HSE06 run on Hg3Mg2Te5 (R-3m) (remark: doubtful: it includes the strain energy of another functional's geometry) finished: heat of formation = -0.36 eV per atom
PET-OMat-S (machine-learned potential) run on Fe5 Ge1 Pd6 (No. 71) finished: heat of formation = -0.12 eV per atom
PBEsol run on Ba1 Br6 Te1 (No. 12) finished: heat of formation = -1.20 eV per atom
r²SCAN run on YRu (P63/mmc) finished: heat of formation = -0.31 eV per atom
PET-MAD-S 1.6 (machine-learned potential) run on Al1 B2 Ga2 N5 (No. 160) finished: heat of formation = -0.79 eV per atom
r²SCAN run on Ca1 Ge1 Hg1 (No. 194) finished: heat of formation = -0.51 eV per atom
vdW-DF3-opt1 run on Pd1 Si1 W1 (No. 62) finished: heat of formation = -0.19 eV per atom
MS2 run on Ba1 Cu1 In1 S3 (No. 63) (remark: doubtful: it includes the strain energy of another functional's geometry) finished: heat of formation = -1.08 eV per atom
r²SCAN run on Al1 Au3 Ga4 Sr2 (No. 115) finished: heat of formation = -0.61 eV per atom
SOGGA run on Se3 Sn2 Zn1 (No. 71) finished: heat of formation = -0.40 eV per atom
SCAN run on α-B2O3 (No. 152), initialized in the P31 phase finished: heat of formation = -2.62 eV per atom [observed: formation enthalpy -1272.8 kJ/mol (α (hexagonal), single crystal)]
optB86b-vdW run on Ag2 Cu1 In2 Ni1 (No. 156) (remark: doubtful: it includes the strain energy of another functional's geometry) finished: heat of formation = 0.03 eV per atom